## TaCoRuPt [Pmmm]
DFT (r2SCAN) results
dNN(Co–Pt): 2.68 angstrom
dNN(Ta–Ru): 2.68 angstrom

## monoclinic sodium plutonium oxide NaPu4O12 [#12]
DFT (r2SCAN) results
dNN(Pu–O): 1.83 angstrom
dNN(Na–O): 2.34 angstrom